First-principles data

Within ωB97X-D3(BJ), the gas-phase addition Mo((CH3)3CN)2(N(CH3)2)2 + H2 → MoH((CH3)3CNH)((CH3)3CN)(N(CH3)2)2 is found to have a Hirshfeld charge on the Mo in the first reactant of 0.76 e, a H-H distance (reacting bond in the second reactant) of 0.76 Å and a H-H Mayer bond order (reacting bond in the second reactant) of 1.00.